Simulation summary

When MoAl5 (P6_322, #182) is calculated with DFT (r2SCAN), the heat of formation is -0.27 eV atom⁻¹. When V2AlB6 (R-3m, #166) is calculated with DFT (PBE), the V/N is 8.0 Å3/atom. When CdMnS2 (R3m, #160) is calculated with hybrid DFT (HSE06), the maximum local magnetic moment is 4.33 μB, the volume magnetization μ0M is 0.00 T and the energy advantage of parallel spin alignment over the best alternative arrangement is -50 meV per magnetic atom. We ran hybrid DFT (HSE06) on ThOs2Sn (Fm-3m, #225) and found that its theoretical bandgap energy is 0.39 eV. When Hg2Nb2O7 (Fd-3m, #227) is calculated with DFT (r2SCAN), the net magnetic moment μ is 0.00 μB per atom. When NbRhSn half-Heusler is calculated with r2SCAN+rVV10, the mass per unit volume is 8.97 g cm⁻³, the energy above the convex hull of competing phases is -149 meV atom⁻¹ and the atomisation energy per atom is 5.89 eV atom⁻¹. In experiments on NbRhSn (F-43m), the density is 9.06 g/cm³ (AgAsMg type, powder, X-ray density). We ran DFT (r2SCAN) on NiPt5Cu (Amm2, #38) and found that its net magnetic moment μ is 0.19 μB per atom. We ran HSEsol on AgZn2InTe4 (I-42m, #121) and found that its net magnetic moment μ is 0.00 μB per atom. We ran DFT (PBE) on Cs2Tl(BF4)3 (P-4m2) and found that its mass per unit volume is 3.66 g cm⁻³, its energy above the convex hull of competing phases is 11 meV atom⁻¹ and its atomisation energy per atom is 4.90 eV atom⁻¹. We ran r2SCAN+rVV10 on SrCaNCl (R-3m, #166) and found that its heat of formation is -1.81 eV atom⁻¹. We ran hybrid DFT (HSE06) on KLiF2 (C2/c) and found that its net magnetic moment μ is 0.00 μB per atom. We ran DFT (r2SCAN) on Cu5Sn2S7 (C2, #5) and found that its heat of formation is -0.44 eV atom⁻¹.